Task: estimate the r2SCAN+SOC result for a Bi dopant on a Ge site in tetragonal Sc4Ge2O (I4/mmm) (1/10 substitution).
Answer: density of electronic states g(E) within roughly 0.4 eV on either side of the Fermi level 0.751 states/eV per atom

Q: What does DFT-PBEsol give for a Ga dopant on a Zn site in hexagonal SnZnBa (P6_3/mmc) (1/8 substitution)?
A: The density of electronic states g(E) within roughly 0.4 eV on either side of the Fermi level is 0.434 states/eV per atom.

Task: estimate the AM05 result for a Bi dopant on a Mg site in wolframite-type WMgO4 (1/4 substitution) (remark: doubtful: it includes the strain energy of another functional's geometry).
Answer: energy of substitution 5.38 eV

Q: What does WC give for the (0 1 0) facet of orthorhombic ZnCd2SeTe2 (Cmc2_1) (3.8 Å thick film)?
A: The valence band maximum below the vacuum level is 5.58 eV.

Q: What does mTASK give for the neutral Rh vacancy in tetragonal Rh2Mg2Sr (I4/mmm) (25-atom host supercell)?
A: The density of electronic states g(E) within roughly 0.4 eV on either side of the Fermi level is 0.342 states/eV per atom.

Task: estimate the DFT-PBEsol result for the (1 0 0) facet of orthorhombic BiPO4 (Cmcm) (3.5 Å thick film).
Answer: electron affinity χ 4.09 eV

Q: What does MS1 give for Fe substituting for Ag in AgAlS2 (P3m1) (1 in 9) (remark: doubtful: it includes the strain energy of another functional's geometry)?
A: The energy of substitution is 0.72 eV.

Q: What does DFT-r2SCAN give for tetragonal PdPt5Fe4 (P4/mmm)?
A: The formation energy per atom is -0.31 eV atom⁻¹.